Calculated properties

* WNbSe<sub>2</sub>S<sub>2</sub> (P-6m2), 2/2 superlattice: rSCAN calculated electronic band gap 0.00 eV
* In<sub>2</sub>AsP (Cm): B3PW91 calculated electronic band gap 1.12 eV
* Ti<sub>2</sub>Co<sub>4</sub>IrPt (P4/mmm), 1/1 superlattice: r²SCAN calculated electronic band gap 0.00 eV
* Pb<sub>2</sub>Bi<sub>2</sub>S<sub>5</sub>, sheet: r²SCAN calculated electronic band gap 1.18 eV
* Ga<sub>2</sub>Bi<sub>2</sub>SeS (P2/m), 2/2 superlattice: HSEsol calculated electronic band gap 0.71 eV
* CsBaSb (P4/nmm): HSE calculated electronic band gap 1.56 eV
* SrPt3C (P4mm): HSE calculated electronic band gap 0.00 eV
* BaCaPb (Pnma): HSE calculated electronic band gap 0.61 eV
* K<sub>2</sub>Ga<sub>2</sub>O<sub>2</sub>TeS (Pmm2), 1/1 superlattice: r²SCAN calculated electronic band gap 0.00 eV
* GeInBiSe (P3m1): PBEsol+D3 (remark: doubtful: the result may owe much to the strain of another method's geometry) calculated electronic band gap 0.21 eV
* Ti<sub>4</sub>Cu<sub>3</sub>Ni<sub>3</sub> (Cmme), 2/2 superlattice: HSE calculated electronic band gap 0.00 eV
* TaSbRh<sub>6</sub> (P4/mmm), 1/1 superlattice: r2SCAN+rVV10 calculated electronic band gap 0.00 eV
* AlS (I4/mmm): PBEsol+D3(BJ) calculated electronic band gap 0.52 eV
* La2Rh2B2CN (P4mm), 1 + 1 superlattice: HSE calculated electronic band gap 0.00 eV
* ramsdellite TiO2 (Pnma): GGA-PBEsol calculated electronic band gap 2.59 eV; vs experimental value: TiO2 (phase not stated): band gap = 3.2 eV
* AgCu<sub>2</sub>I<sub>2</sub>Br<sub>2</sub> (Cmm2), 1/1 superlattice: GGA-PBEsol calculated electronic band gap 0.00 eV